DFT results

Calculations on gaseous ZrCl(OMe) (name: chloro(methoxo)zirconium) with binary-encounter-Bethe (BEB) theory on Hartree-Fock orbitals with an ωB97M-V threshold (remark: not checked against measurements; its ionization threshold is unsure; Hartree-Fock's electronic state may differ from DFT's; a ground state's spin is unsure) yield a total electron-impact ionization cross section at 8 eV of 0.340 Å², a total electron-impact ionization cross section at 10 eV of 0.910 Å², a total electron-impact ionization cross section at 12 eV of 1.45 Å², a total electron-impact ionization cross section at 15 eV of 3.10 Å², a total electron-impact ionization cross section at 20 eV of 5.76 Å² and a total electron-impact ionization cross section at 30 eV of 9.22 Å².
Calculations on gaseous Zn(MeCp) (name: (methylcyclopentadienyl)zinc) with binary-encounter-Bethe (BEB) theory on Hartree-Fock orbitals with an ωB97M-V threshold (remark: not checked against measurements) yield a total electron-impact ionization cross section at 8 eV of 0.0573 Å², a total electron-impact ionization cross section at 10 eV of 1.04 Å², a total electron-impact ionization cross section at 12 eV of 2.15 Å², a total electron-impact ionization cross section at 15 eV of 3.67 Å², a total electron-impact ionization cross section at 20 eV of 6.88 Å² and a total electron-impact ionization cross section at 30 eV of 11.6 Å².
Calculations on gaseous SiBr(OMe)2 (name: bromodimethoxosilicon) with binary-encounter-Bethe (BEB) theory on Hartree-Fock orbitals with an ωB97M-V threshold (remark: not checked against measurements) yield a total electron-impact ionization cross section at 8 eV of 0.00370 Å², a total electron-impact ionization cross section at 10 eV of 0.267 Å², a total electron-impact ionization cross section at 12 eV of 0.632 Å², a total electron-impact ionization cross section at 15 eV of 2.07 Å², a total electron-impact ionization cross section at 20 eV of 5.07 Å² and a total electron-impact ionization cross section at 30 eV of 9.76 Å².
With binary-encounter-Bethe (BEB) theory on Hartree-Fock orbitals with an ωB97M-V threshold, we obtain for gaseous SnH2(thf) (name: dihydrido(tetrahydrofuran)tin) (remark: not checked against measurements) a total electron-impact ionization cross section at 8 eV of 0.130 Å², a total electron-impact ionization cross section at 10 eV of 1.02 Å², a total electron-impact ionization cross section at 12 eV of 2.08 Å², a total electron-impact ionization cross section at 15 eV of 3.82 Å², a total electron-impact ionization cross section at 20 eV of 7.19 Å² and a total electron-impact ionization cross section at 30 eV of 12.1 Å².
Calculations on gaseous TiBr (name: titanium monobromide) with binary-encounter-Bethe (BEB) theory on Hartree-Fock orbitals with an ωB97M-V threshold (remark: not checked against measurements; Hartree-Fock's electronic state may differ from DFT's) yield a total electron-impact ionization cross section at 8 eV of 0.302 Å², a total electron-impact ionization cross section at 10 eV of 0.839 Å², a total electron-impact ionization cross section at 12 eV of 1.76 Å², a total electron-impact ionization cross section at 15 eV of 3.47 Å², a total electron-impact ionization cross section at 20 eV of 5.54 Å² and a total electron-impact ionization cross section at 30 eV of 7.59 Å².
With binary-encounter-Bethe (BEB) theory on Hartree-Fock orbitals with an ωB97M-V threshold, we obtain for gaseous ZrCpCl2 (name: dichloro(cyclopentadienyl)zirconium) (remark: not checked against measurements; Hartree-Fock's electronic state may differ from DFT's) a total electron-impact ionization cross section at 8 eV of 0.156 Å², a total electron-impact ionization cross section at 10 eV of 0.471 Å², a total electron-impact ionization cross section at 12 eV of 1.25 Å², a total electron-impact ionization cross section at 15 eV of 3.65 Å², a total electron-impact ionization cross section at 20 eV of 8.27 Å² and a total electron-impact ionization cross section at 30 eV of 14.6 Å².
Calculations on gaseous Rh(C5Me5)(CO)2 (name: dicarbonyl(pentamethylcyclopentadienyl)rhodium) with binary-encounter-Bethe (BEB) theory on Hartree-Fock orbitals with an ωB97M-V threshold (remark: not checked against measurements; Hartree-Fock's electronic state may differ from DFT's) yield a total electron-impact ionization cross section at 8 eV of 0.347 Å², a total electron-impact ionization cross section at 10 eV of 1.06 Å², a total electron-impact ionization cross section at 12 eV of 2.12 Å², a total electron-impact ionization cross section at 15 eV of 4.35 Å², a total electron-impact ionization cross section at 20 eV of 10.7 Å² and a total electron-impact ionization cross section at 30 eV of 21.1 Å².
Calculations on gaseous V(NEtMe)3 (name: tris(ethylmethylamido)vanadium) with binary-encounter-Bethe (BEB) theory on Hartree-Fock orbitals with an ωB97M-V threshold (remark: not checked against measurements; its ionization threshold is unsure; Hartree-Fock's electronic state may differ from DFT's) yield a total electron-impact ionization cross section at 8 eV of 0.216 Å², a total electron-impact ionization cross section at 10 eV of 0.844 Å², a total electron-impact ionization cross section at 12 eV of 1.83 Å², a total electron-impact ionization cross section at 15 eV of 4.53 Å², a total electron-impact ionization cross section at 20 eV of 11.6 Å² and a total electron-impact ionization cross section at 30 eV of 22.5 Å².
With binary-encounter-Bethe (BEB) theory on Hartree-Fock orbitals with an ωB97M-V threshold, we obtain for gaseous InMe2(NHMe) (name: dimethyl(methylamido)indium) (remark: not checked against measurements) a total electron-impact ionization cross section at 8 eV of 0.00407 Å², a total electron-impact ionization cross section at 10 eV of 0.404 Å², a total electron-impact ionization cross section at 12 eV of 1.15 Å², a total electron-impact ionization cross section at 15 eV of 2.50 Å², a total electron-impact ionization cross section at 20 eV of 5.95 Å² and a total electron-impact ionization cross section at 30 eV of 10.7 Å².
With binary-encounter-Bethe (BEB) theory on Hartree-Fock orbitals with an ωB97M-V threshold, we obtain for gaseous ZrHF (name: fluorohydridozirconium) (remark: not checked against measurements; Hartree-Fock's electronic state may differ from DFT's) a total electron-impact ionization cross section at 8 eV of 0.213 Å², a total electron-impact ionization cross section at 10 eV of 0.718 Å², a total electron-impact ionization cross section at 12 eV of 1.36 Å², a total electron-impact ionization cross section at 15 eV of 2.35 Å², a total electron-impact ionization cross section at 20 eV of 3.68 Å² and a total electron-impact ionization cross section at 30 eV of 5.28 Å².
Calculations on gaseous Ir(C5Me5) (name: (pentamethylcyclopentadienyl)iridium) with binary-encounter-Bethe (BEB) theory on Hartree-Fock orbitals with an ωB97M-V threshold (remark: not checked against measurements; Hartree-Fock's electronic state may differ from DFT's; a ground state's spin is unsure) yield a total electron-impact ionization cross section at 8 eV of 0.868 Å², a total electron-impact ionization cross section at 10 eV of 1.91 Å², a total electron-impact ionization cross section at 12 eV of 3.46 Å², a total electron-impact ionization cross section at 15 eV of 6.06 Å², a total electron-impact ionization cross section at 20 eV of 12.3 Å² and a total electron-impact ionization cross section at 30 eV of 21.4 Å².
With binary-encounter-Bethe (BEB) theory on Hartree-Fock orbitals with an ωB97M-V threshold, we obtain for gaseous Ta(NEt2) (name: (diethylamido)tantalum) (remark: not checked against measurements; its ionization threshold is unsure; Hartree-Fock's electronic state may differ from DFT's) a total electron-impact ionization cross section at 8 eV of 0.547 Å², a total electron-impact ionization cross section at 10 eV of 1.86 Å², a total electron-impact ionization cross section at 12 eV of 3.21 Å², a total electron-impact ionization cross section at 15 eV of 5.29 Å², a total electron-impact ionization cross section at 20 eV of 9.25 Å² and a total electron-impact ionization cross section at 30 eV of 14.6 Å².
With binary-encounter-Bethe (BEB) theory on Hartree-Fock orbitals with an ωB97M-V threshold, we obtain for gaseous AlH(OSiH3) (name: hydrido(siloxo)aluminium) (remark: not checked against measurements) a total electron-impact ionization cross section at 8 eV of 0.0357 Å², a total electron-impact ionization cross section at 10 eV of 0.428 Å², a total electron-impact ionization cross section at 12 eV of 0.768 Å², a total electron-impact ionization cross section at 15 eV of 1.82 Å², a total electron-impact ionization cross section at 20 eV of 3.95 Å² and a total electron-impact ionization cross section at 30 eV of 6.77 Å².
Calculations on gaseous BH(NEt2) (name: (diethylamido)hydridoboron) with binary-encounter-Bethe (BEB) theory on Hartree-Fock orbitals with an ωB97M-V threshold (remark: not checked against measurements) yield a total electron-impact ionization cross section at 8 eV of 0.129 Å², a total electron-impact ionization cross section at 10 eV of 0.471 Å², a total electron-impact ionization cross section at 12 eV of 0.920 Å², a total electron-impact ionization cross section at 15 eV of 1.95 Å², a total electron-impact ionization cross section at 20 eV of 5.06 Å² and a total electron-impact ionization cross section at 30 eV of 9.90 Å².
With binary-encounter-Bethe (BEB) theory on Hartree-Fock orbitals with an ωB97M-V threshold, we obtain for gaseous ZrI3 (name: zirconium triiodide) (remark: not checked against measurements; Hartree-Fock's electronic state may differ from DFT's) a total electron-impact ionization cross section at 8 eV of 0.0459 Å², a total electron-impact ionization cross section at 10 eV of 0.305 Å², a total electron-impact ionization cross section at 12 eV of 1.85 Å², a total electron-impact ionization cross section at 15 eV of 6.02 Å², a total electron-impact ionization cross section at 20 eV of 11.2 Å² and a total electron-impact ionization cross section at 30 eV of 16.7 Å².
With binary-encounter-Bethe (BEB) theory on Hartree-Fock orbitals with an ωB97M-V threshold, we obtain for gaseous Hf(OMe)3 (name: trimethoxohafnium) (remark: not checked against measurements; Hartree-Fock's electronic state may differ from DFT's) a total electron-impact ionization cross section at 8 eV of 0.466 Å², a total electron-impact ionization cross section at 10 eV of 0.930 Å², a total electron-impact ionization cross section at 12 eV of 1.34 Å², a total electron-impact ionization cross section at 15 eV of 2.93 Å², a total electron-impact ionization cross section at 20 eV of 6.15 Å² and a total electron-impact ionization cross section at 30 eV of 11.3 Å².
Calculations on gaseous Mg(NEt2)(OH) (name: (diethylamido)(hydroxo)magnesium) with binary-encounter-Bethe (BEB) theory on Hartree-Fock orbitals with an ωB97M-V threshold (remark: not checked against measurements) yield a total electron-impact ionization cross section at 8 eV of 0.140 Å², a total electron-impact ionization cross section at 10 eV of 0.630 Å², a total electron-impact ionization cross section at 12 eV of 1.10 Å², a total electron-impact ionization cross section at 15 eV of 2.67 Å², a total electron-impact ionization cross section at 20 eV of 6.34 Å² and a total electron-impact ionization cross section at 30 eV of 11.8 Å².
With binary-encounter-Bethe (BEB) theory on Hartree-Fock orbitals with an ωB97M-V threshold, we obtain for gaseous In(OH2) (name: aquaindium) (remark: not checked against measurements) a total electron-impact ionization cross section at 8 eV of 1.81 Å², a total electron-impact ionization cross section at 10 eV of 2.76 Å², a total electron-impact ionization cross section at 12 eV of 3.68 Å², a total electron-impact ionization cross section at 15 eV of 4.70 Å², a total electron-impact ionization cross section at 20 eV of 5.88 Å² and a total electron-impact ionization cross section at 30 eV of 7.18 Å².
Calculations on gaseous IrCp(NMe3) (name: (cyclopentadienyl)(trimethylamine)iridium) with binary-encounter-Bethe (BEB) theory on Hartree-Fock orbitals with an ωB97M-V threshold (remark: not checked against measurements; Hartree-Fock's electronic state may differ from DFT's) yield a total electron-impact ionization cross section at 8 eV of 1.18 Å², a total electron-impact ionization cross section at 10 eV of 2.68 Å², a total electron-impact ionization cross section at 12 eV of 4.51 Å², a total electron-impact ionization cross section at 15 eV of 7.32 Å², a total electron-impact ionization cross section at 20 eV of 13.1 Å² and a total electron-impact ionization cross section at 30 eV of 21.7 Å².
With binary-encounter-Bethe (BEB) theory on Hartree-Fock orbitals with an ωB97M-V threshold, we obtain for gaseous AlMe(SiMe3) (name: methyl(trimethylsilyl)aluminium) (remark: not checked against measurements) a total electron-impact ionization cross section at 8 eV of 0.577 Å², a total electron-impact ionization cross section at 10 eV of 1.31 Å², a total electron-impact ionization cross section at 12 eV of 2.23 Å², a total electron-impact ionization cross section at 15 eV of 4.16 Å², a total electron-impact ionization cross section at 20 eV of 8.76 Å² and a total electron-impact ionization cross section at 30 eV of 14.6 Å².
With binary-encounter-Bethe (BEB) theory on Hartree-Fock orbitals with an ωB97M-V threshold, we obtain for gaseous Bi(OH)2 (name: dihydroxobismuth) (remark: not checked against measurements) a total electron-impact ionization cross section at 8 eV of 0.0119 Å², a total electron-impact ionization cross section at 10 eV of 0.352 Å², a total electron-impact ionization cross section at 12 eV of 0.669 Å², a total electron-impact ionization cross section at 15 eV of 1.48 Å², a total electron-impact ionization cross section at 20 eV of 3.07 Å² and a total electron-impact ionization cross section at 30 eV of 5.39 Å².
Calculations on gaseous RuMe4 (name: tetramethylruthenium) with binary-encounter-Bethe (BEB) theory on Hartree-Fock orbitals with an ωB97M-V threshold (remark: not checked against measurements; Hartree-Fock's electronic state may differ from DFT's; may be too high, from the shift of the highest orbital) yield a total electron-impact ionization cross section at 8 eV of 0.247 Å², a total electron-impact ionization cross section at 10 eV of 1.45 Å², a total electron-impact ionization cross section at 12 eV of 2.58 Å², a total electron-impact ionization cross section at 15 eV of 4.64 Å², a total electron-impact ionization cross section at 20 eV of 9.08 Å² and a total electron-impact ionization cross section at 30 eV of 14.9 Å².
Calculations on gaseous Mo(PhEt)(CO) (name: carbonyl(ethylbenzene)molybdenum) with binary-encounter-Bethe (BEB) theory on Hartree-Fock orbitals with an ωB97M-V threshold (remark: not checked against measurements; Hartree-Fock's electronic state may differ from DFT's) yield a total electron-impact ionization cross section at 8 eV of 0.824 Å², a total electron-impact ionization cross section at 10 eV of 2.33 Å², a total electron-impact ionization cross section at 12 eV of 3.94 Å², a total electron-impact ionization cross section at 15 eV of 6.65 Å², a total electron-impact ionization cross section at 20 eV of 12.0 Å² and a total electron-impact ionization cross section at 30 eV of 19.9 Å².
With binary-encounter-Bethe (BEB) theory on Hartree-Fock orbitals with an ωB97M-V threshold, we obtain for gaseous Zn(NHtBu) (name: (tert-butylamido)zinc) (remark: not checked against measurements) a total electron-impact ionization cross section at 8 eV of 0.0674 Å², a total electron-impact ionization cross section at 10 eV of 0.510 Å², a total electron-impact ionization cross section at 12 eV of 1.09 Å², a total electron-impact ionization cross section at 15 eV of 2.51 Å², a total electron-impact ionization cross section at 20 eV of 5.84 Å² and a total electron-impact ionization cross section at 30 eV of 10.8 Å².
Calculations on gaseous IrCp(CO)(PH3) (name: carbonyl(cyclopentadienyl)(phosphine)iridium) with binary-encounter-Bethe (BEB) theory on Hartree-Fock orbitals with an ωB97M-V threshold (remark: not checked against measurements; Hartree-Fock's electronic state may differ from DFT's) yield a total electron-impact ionization cross section at 8 eV of 0.297 Å², a total electron-impact ionization cross section at 10 eV of 0.980 Å², a total electron-impact ionization cross section at 12 eV of 2.31 Å², a total electron-impact ionization cross section at 15 eV of 4.50 Å², a total electron-impact ionization cross section at 20 eV of 9.26 Å² and a total electron-impact ionization cross section at 30 eV of 16.5 Å².
Calculations on gaseous Mo(CO)3(PH3) (name: tricarbonyl(phosphine)molybdenum) with binary-encounter-Bethe (BEB) theory on Hartree-Fock orbitals with an ωB97M-V threshold (remark: not checked against measurements; Hartree-Fock's electronic state may differ from DFT's) yield a total electron-impact ionization cross section at 8 eV of 0.0769 Å², a total electron-impact ionization cross section at 10 eV of 1.03 Å², a total electron-impact ionization cross section at 12 eV of 2.06 Å², a total electron-impact ionization cross section at 15 eV of 3.55 Å², a total electron-impact ionization cross section at 20 eV of 6.91 Å² and a total electron-impact ionization cross section at 30 eV of 12.4 Å².
With binary-encounter-Bethe (BEB) theory on Hartree-Fock orbitals with an ωB97M-V threshold, we obtain for gaseous BCl(OtBu) (name: (tert-butoxo)chloroboron) (remark: not checked against measurements) a total electron-impact ionization cross section at 8 eV of 0.0291 Å², a total electron-impact ionization cross section at 10 eV of 0.279 Å², a total electron-impact ionization cross section at 12 eV of 0.504 Å², a total electron-impact ionization cross section at 15 eV of 1.51 Å², a total electron-impact ionization cross section at 20 eV of 4.87 Å² and a total electron-impact ionization cross section at 30 eV of 10.2 Å².
Calculations on gaseous Mo(CO)2(PMe3) (name: dicarbonyl(trimethylphosphine)molybdenum) with binary-encounter-Bethe (BEB) theory on Hartree-Fock orbitals with an ωB97M-V threshold (remark: not checked against measurements; Hartree-Fock's electronic state may differ from DFT's) yield a total electron-impact ionization cross section at 8 eV of 0.712 Å², a total electron-impact ionization cross section at 10 eV of 2.15 Å², a total electron-impact ionization cross section at 12 eV of 3.51 Å², a total electron-impact ionization cross section at 15 eV of 5.65 Å², a total electron-impact ionization cross section at 20 eV of 10.6 Å² and a total electron-impact ionization cross section at 30 eV of 17.9 Å².
With binary-encounter-Bethe (BEB) theory on Hartree-Fock orbitals with an ωB97M-V threshold, we obtain for gaseous InMe2(CH2Ph) (name: (benzyl)dimethylindium) (remark: not checked against measurements) a total electron-impact ionization cross section at 8 eV of 0.0678 Å², a total electron-impact ionization cross section at 10 eV of 0.756 Å², a total electron-impact ionization cross section at 12 eV of 2.05 Å², a total electron-impact ionization cross section at 15 eV of 4.37 Å², a total electron-impact ionization cross section at 20 eV of 9.77 Å² and a total electron-impact ionization cross section at 30 eV of 17.4 Å².
With binary-encounter-Bethe (BEB) theory on Hartree-Fock orbitals with an ωB97M-V threshold, we obtain for gaseous Ir(EtCp) (name: (ethylcyclopentadienyl)iridium) (remark: not checked against measurements; Hartree-Fock's electronic state may differ from DFT's) a total electron-impact ionization cross section at 8 eV of 0.474 Å², a total electron-impact ionization cross section at 10 eV of 1.30 Å², a total electron-impact ionization cross section at 12 eV of 2.66 Å², a total electron-impact ionization cross section at 15 eV of 5.02 Å², a total electron-impact ionization cross section at 20 eV of 9.67 Å² and a total electron-impact ionization cross section at 30 eV of 16.4 Å².
With binary-encounter-Bethe (BEB) theory on Hartree-Fock orbitals with an ωB97M-V threshold, we obtain for gaseous AsHPh (name: hydrido(phenyl)arsenic) (remark: not checked against measurements) a total electron-impact ionization cross section at 8 eV of 0.0480 Å², a total electron-impact ionization cross section at 10 eV of 0.387 Å², a total electron-impact ionization cross section at 12 eV of 1.42 Å², a total electron-impact ionization cross section at 15 eV of 3.35 Å², a total electron-impact ionization cross section at 20 eV of 6.83 Å² and a total electron-impact ionization cross section at 30 eV of 11.9 Å².
With binary-encounter-Bethe (BEB) theory on Hartree-Fock orbitals with an ωB97M-V threshold, we obtain for gaseous BCl2(NMe3) (name: dichloro(trimethylamine)boron) (remark: not checked against measurements) a total electron-impact ionization cross section at 8 eV of 0.416 Å², a total electron-impact ionization cross section at 10 eV of 0.826 Å², a total electron-impact ionization cross section at 12 eV of 1.32 Å², a total electron-impact ionization cross section at 15 eV of 3.00 Å², a total electron-impact ionization cross section at 20 eV of 6.87 Å² and a total electron-impact ionization cross section at 30 eV of 12.7 Å².